mTASK run on cubic AuCu4In (space group F-43m, no. 216), magnesium substitutional on indium (MgIn), substituted fraction x = 1/4 finished: electronic DOS in a window of about ±0.4 eV centered on the Fermi energy = 0.300 states/eV per atom
r2SCAN meta-GGA run on tetragonal SrMgZn (space group P4/nmm, no. 129) finished: electronic DOS in a window of about ±0.2 eV centered on the Fermi energy = 0.651 states/eV per atom
DFT-LDA run on triclinic NbReS4 (space group P-1, no. 2), atomically thin sheet, 2-layer finished: workfunction = 6.0 eV
HSE06 hybrid DFT run on tetragonal Zr4CoGa (space group P4/mcc, no. 124), (101) face, thickness t = 4.1 Å finished: theoretical bandgap energy = 0.0 eV
RS-DDH run on monoclinic In5AlP5As (space group Cm, no. 8) finished: theoretical max. energy gap near EF = 1.349 eV, theoretical E_LUMO − E_HOMO = 1.349 eV
r2SCAN meta-GGA run on tetragonal CaHfV2O8 (space group I-4m2, no. 119), neutral vacancy on the vanadium sublattice (v_V) (site 1 of 2), 36-atom supercell finished: mean outward displacement of first-shell atoms from the defect site = -0.255 Å, max. displacement of host atoms = 0.828 Å
optB86b-vdW run on tetragonal Mg3Pd4Al (space group I4/mmm, no. 139), neutral aluminum-on-palladium antisite defect (AlPd), 32-atom supercell finished: electronic DOS in a window of about ±0.4 eV centered on the Fermi energy = 0.358 states/eV per atom
DFT (PBEsol) run on orthorhombic MnFe3Co (space group Imm2, no. 44), (100) face, thickness t = 4.8 Å (remark: doubtful: the cells may differ in a second way, such as a distortion that only some of them made, so their differences needn't come from the stated change) finished: workfunction = 4.1 eV
TM run on YRh2Sn (space group I4/mmm), (100) surface, 8.9 Å film finished: workfunction = 3.6 eV
HSE06 hybrid DFT run on tetragonal Na2AgAsS4 (space group I-4, no. 82), (100) face, thickness t = 3.5 Å finished: theoretical minimum direct band gap = 3.329 eV
r²SCAN+D3(BJ) run on D022 niobium trialuminide (space group I4/mmm, no. 139) finished: electronic DOS in a window of about ±0.4 eV centered on the Fermi energy = 0.160 states/eV per atom
DFT-LDA run on trigonal Nb3SBr7 (space group P3m1, no. 156) finished: theoretical minimum direct band gap = 0.719 eV